First-principles data

| compound | symmetry | method | remark | energy of mixing from Mn2FeAs and Mn2NiAs in the F-43m structure [meV/atom] |
|---|---|---|---|---|
| Mn₈FeNi₃As₄ | P4̄3m, No. 215 | r²SCAN | doubtful: it includes the strain energy of another functional's geometry | -0.131 |